DFT results

Calculations on the reaction AlH2(CH3)* → AlH2* + CH3* on Al/Ru-terminated RuAl(110) with r2SCAN+rVV10//rev-vdW-DF2 (remark: this method puts whole depositions too far uphill; a bond is so stretched that an adsorbate may be little more than its pieces; the slab's lower magnetic state isn't used) yield a surface reaction energy ΔE, each adsorbate in its own cell of 0.84 eV.

With r2SCAN+rVV10//rev-vdW-DF2, we obtain for the decomposition of chemisorbed or physisorbed CH3CH2CH2 to surface-bound CH3CHCH2 and H on Si/Ti-terminated Ti5Si3(0001) (remark: not checked against measurements; run without spin, with rev-vdW-DF2's change with spin added; the program warned about an electronic state) a surface reaction energy ΔE, each adsorbate in its own cell of -0.73 eV.

With rev-vdW-DF2, we obtain for the reaction Cu(P(CH3)3)(Cp)* → Cu(Cp)* + P(CH3)3* on Cu(111) (remark: this method puts whole depositions too far uphill) a surface reaction energy ΔE, each adsorbate in its own cell of -0.28 eV.

With r2SCAN+rVV10//rev-vdW-DF2, we obtain for NH* → H* + N* on Al-terminated NiAl(100) (remark: not checked against measurements) a surface reaction energy ΔE, each adsorbate in its own cell of -0.38 eV.

With rev-vdW-DF2//r2SCAN+rVV10, we obtain for the etch step *Ga + *AsH + HCl(g) + H2O(g) → *Ga-Cl + *AsH-H + H2O(g) (HCl splitting its H-Cl bond over Ga and AsH, with H2O as the proton's relay) on GaAs(110) with one OH on each top Ga and one H on each top As (lateral cell area of 1.35 nm²) (remark: not checked against measurements; other bonds change too; the surface is metastable, as it has a lower form) an overall reaction energy at the most favorable site found, separated reactants to separated products of -0.10 eV.

With rev-vdW-DF2, we obtain for the dissociation of acac* to CH3CCHC(CH3)O* + O* on the Ni2Al3(10-11) surface with Al termination (acac: acetylacetonate) (remark: not checked against measurements) a surface reaction energy ΔE, each adsorbate in its own cell of -1.21 eV.

Calculations on the step ZrHF3* + H* -> ZrF3* + H2* over Al-terminated D0₂₃ ZrAl3(110) with rev-vdW-DF2 (remark: this method puts whole depositions too far uphill) yield a surface reaction energy ΔE, each adsorbate in its own cell of 1.05 eV.

Calculations on the elementary step C6H6* + O* → cyclo-CCHCHCHCHCH* + OH* over Ir(100) with r2SCAN+rVV10//rev-vdW-DF2 (remark: not checked against measurements) yield a surface reaction energy ΔE, each adsorbate in its own cell of 0.58 eV.

With r2SCAN+rVV10//rev-vdW-DF2, we obtain for Co(CO)3(NO)* dissociation into Co(CO)2(NO)* and CO* on the Co/Si-terminated CoSi2(110) surface (remark: this method puts whole depositions too far uphill; a bond is so stretched that an adsorbate may be little more than its pieces; a ligand is bound by another atom than usual) a surface reaction energy ΔE, each adsorbate in its own cell of -0.70 eV.

Calculations on the etch step (*N)2(*NH)SiF + HF(g) + NH3(g) → (*N)(*NH)SiF2 + *NH + NH3(g) (HF breaking the Si-N back bond (to *N), with NH3 as the proton's relay) on non-crystalline Si3N4 with surface concentrations [NH2] = 4.3 nm⁻² and [NH] = 4.3 nm⁻² (fourfold-coordinated Si, initially 1.61 Å from F and 1.70/1.78/1.82 Å from its N neighbors, 1.78 Å bond dissociates, 1.16 nm² simulation cell) with rev-vdW-DF2//r2SCAN+rVV10 (remark: not checked against measurements; its edge-sharing tetrahedra may be unusually reactive; one patch of a glass that a learned potential made; one site of one small amorphous model; other bonds change too; the surface is metastable, as it has a lower form) yield a reaction energy from separated reactants to separated products of -1.10 eV and a ΔE (separated reactants → adsorbed products) of -1.32 eV.

With optB88-vdW//rev-vdW-DF2, we obtain for the reaction Al(CH3)2(Cp)* → Al(CH3)(Cp)* + CH3* on Al/Cu-terminated θ-CuAl2(101) (remark: this method puts whole depositions too far uphill) a surface reaction energy ΔE, each adsorbate in its own cell of -0.01 eV.

Calculations on the reaction cyclo[CCCHCHCHCH]* → CCHCHCHCHC* on Mo/Si-terminated tetragonal MoSi2(110) with RPBE//rev-vdW-DF2 (remark: not checked against measurements) yield a surface reaction energy ΔE, each adsorbate in its own cell of 0.37 eV.